Computed values

compound  symmetry  method  remark  mixing energy relative to Cs2Sn2Cl5I and Cs2Sn2Br5I in the Amm2 structure [meV atom⁻¹]
Cs2Sn2Br3Cl2I  Amm2  HSE06  doubtful: the cell and its end members may not have kept one structure  4.662